Simulation summary

Q: What does DFT (r2SCAN) give for a (10-10)-oriented film of GaAs (thickness ≈ 10 Å)?
A: The electron affinity is 3.8 eV.

Q: What does hybrid DFT (HSE06) give for a sheet of HfZrTiSe6?
A: The electron affinity is 5.0 eV.

Q: What does DFT-PBEsol give for a (11-20)-oriented surface of In3NAs2 (P3m1) (d_slab = 4.0 Å)?
A: The electron affinity is 3.8 eV.

Q: What does HSE06@PBE give for the (11-20) surface of Ga3AlN4 (P3m1) (6.4 Å film)?
A: The electron affinity is 3.6 eV.

Q: What does PBE+D4 give for the (10-10) surface of wurtzite CdSe (P63mc) (11.2 Å film)?
A: The electron affinity is 4.5 eV.
Measurements on CdSe (P63mc) find an electron affinity of 4.95 eV (approximate value).

Task: estimate the DFT (r2SCAN) result for a (111)-oriented surface of diamond-cubic Ge (Fd-3m) (H-terminated 19.7 Å slab).
Answer: electron affinity 3.9 eV

Task: estimate the DFT-PBEsol result for the (11-20) surface of MgPbO3 (R3c) (10.8 Å film).
Answer: electron affinity 6.1 eV

Task: estimate the DFT-PBE result for a (010)-oriented surface of InGa2Al2As5 (Cm) (d_slab = 4.1 Å).
Answer: electron affinity 3.6 eV